DFT results

Within GGA-PBEsol, a 2D form of VSnS4 (in-plane uniaxial ε = +2%, ⊥ shortest lattice translation, other dimensions kept constant) is found to have a density of states within about 0.2 eV of the Fermi level of 0.437 states/eV per atom, a spin polarisation near the Fermi level of 50.65 %, a largest spin moment on one atom of 0.691 μB, an energy relative to the unstrained cell of 3.241 meV/atom and a uniaxial stress, positive in tension of 1.483 N/m.